First-principles data

- interface between two Si-terminated fluorite CoSi₂(111) slabs with 8.2 interfacial N atoms per nm², listed from the bottom up, close-packed rows parallel, the two leads twinned: RPBE (remark: the same calculation in r2SCAN missed its lab check; an idealized interface; a lower structure may exist) smallest work of separation among the possible fracture planes 1.55 J/m²
- Σ15 (5-12)[11-2] symmetric tilt grain boundary in bcc Mo: GGA-PBEsol (remark: not checked against measurements) work of separation, W_sep 4.82 J/m²
- Σ5 (001) twist grain boundary in bcc W: RPBE (remark: not checked against measurements) work of separation, W_sep 4.89 J/m²
- Σ39 (752)[-111] symmetric tilt grain boundary in bcc Ta: RPBE (remark: not checked against measurements) work of separation, W_sep 3.63 J/m²
- Σ51 (551)[11̄0] symmetric tilt coincidence site lattice boundary in fcc Au: GGA-PBEsol (remark: not checked against measurements; a lower structure may exist; the work of separation may be too high; may not be converged) work of separation, W_sep 1.88 J/m²
- Σ37 (610)[001] symmetric tilt grain boundary in diamond-cubic Si: GGA-PBEsol (remark: not checked against measurements) work of separation, W_sep 2.30 J/m²
- the C11b WSi2(110) / 7.1 F atoms per nm² / C11b WSi2(110) junction, listed from the bottom up, close-packed rows parallel: RPBE (remark: the same calculation in r2SCAN missed its lab check; an idealized interface; the parted faces rebuild; a lower structure may exist) smallest work of separation among the possible fracture planes 0.98 J/m²
- Σ35 (513)[11-2] symmetric tilt grain boundary in CsCl-type NiAl: r²SCAN (remark: not checked against measurements; the cut leaves faces that lie above the crystal's plain ones) work of separation, W_sep 3.22 J/m²
- the hcp Ru(0001) / 15.8 O atoms per nm² / hcp Ru(0001) junction, listed from the bottom up, close-packed rows parallel: r²SCAN (remark: this method missed its lab check; an idealized interface) smallest work of separation among the possible fracture planes 1.09 J/m²
- Σ37 (743)[-111] symmetric tilt grain boundary in bcc Nb: GGA-PBEsol (remark: not checked against measurements; may depend on the cell's size) work of separation, W_sep 4.41 J/m²
- Σ15 (5-12)[11-2] symmetric tilt grain boundary in L12 Al3Sc: GGA-PBEsol (remark: not checked against measurements) work of separation, W_sep 2.34 J/m²
- the (314) twin boundary in β-Sn: GGA-PBEsol (remark: not checked against measurements; a lower structure may exist; may depend on the cell's size) work of separation, W_sep 0.88 J/m²
- the Σ13 (320)[001] symmetric tilt grain boundary in rock-salt HfN: GGA-PBEsol (remark: not checked against measurements; the work of separation may be too high; may not be converged) work of separation, W_sep 2.63 J/m²
- Σ5 (430)/(100)[001] asymmetric tilt grain boundary in rock-salt MgO: GGA-PBEsol (remark: not checked against measurements) work of separation, W_sep 1.03 J/m²
- Σ3 asymmetric tilt GB in fcc Ir, (110) plane of one grain facing (114) of the other, tilt axis [11̄0]: r²SCAN (remark: not checked against measurements) work of separation, W_sep 5.11 J/m²
- N at 8 atoms per nm² sandwiched by CsCl-type RhAl(110) on either side, listed from the bottom up, close-packed rows parallel: RPBE (remark: the same calculation in r2SCAN missed its lab check; an idealized interface) smallest work of separation among the possible fracture planes 1.86 J/m²
- the Σ35 (513)[11-2] symmetric tilt grain boundary in rock-salt TiC: GGA-PBEsol (remark: not checked against measurements) work of separation, W_sep 4.38 J/m²
- the (40-43) twin boundary in WC-type WC: RPBE (remark: not checked against measurements) work of separation, W_sep 3.70 J/m²
- fcc aluminum bicrystal with a Σ3 (112) symmetric tilt boundary, common axis [11̄0]: RPBE (remark: not checked against measurements) work of separation, W_sep 1.36 J/m²
- the Σ57 (445)[1-10] symmetric tilt grain boundary in CsCl-type IrAl: RPBE (remark: not checked against measurements) work of separation, W_sep 2.76 J/m²
- Σ3 (111)[1-10] symmetric tilt grain boundary in CsCl-type RuAl: r²SCAN (remark: not checked against measurements) work of separation, W_sep 4.41 J/m²
- Σ41 (540)[001] symmetric tilt grain boundary in rock-salt TiN: RPBE (remark: not checked against measurements; a lower structure may exist) work of separation, W_sep 1.94 J/m²
- (325̄1) TB in WC-type MoP: r²SCAN (remark: not checked against measurements) work of separation, W_sep 3.18 J/m²
- Σ77 (8-23)[11-2] symmetric tilt grain boundary in fcc Cu: RPBE (remark: not checked against measurements) work of separation, W_sep 2.08 J/m²